Calculated properties

compound & space group & functional & remark & highest Γ-point phonon frequency [cm^-1] \\
\hline
B6 Cd1 O18 Sr6 Zr1 & #148 & r²SCAN & without LO-TO splitting & 1340 \\